Simulation summary

| compound | system | functional | remark | ΔE with respect to 0.5 MgO (rock salt) + 0.5 CaO (rock salt) [meV per formula unit] |
|---|---|---|---|---|
| B1-MgO/B1-CaO (111) superlattice | 2 and 2 cation planes in turn, stress-free | r²SCAN+rVV10 | not checked against measurements | 192.6 |